Crystal; Case; Method; Remark; net Hf loading per cycle at T = 300 °C [atoms/nm²]; net Si loading per cycle at T = 300 °C [atoms/nm²]; net Hf loading per cycle at T = 400 °C [atoms/nm²]; net Si loading per cycle at T = 400 °C [atoms/nm²]
thermal ALD of HfSi on Si-terminated HfSi(210) (axes b < c < a) from HfCp2Cl2, then SiH4; doses: 10 Pa for 2 s then 100 Pa for 10 s, with 5 s purges; a mean-field microkinetic model on RPBE//rev-vdW-DF2 (worse than guessing on published processes); "this model missed its lab check; the model has no sink for the precursor's carbon, so any that stays limits growth; no growth of HfSi, with solid SiC favoured; that may be false, as this functional puts deposition too far uphill"; 0.00; 0.00; 0.0059; 0.012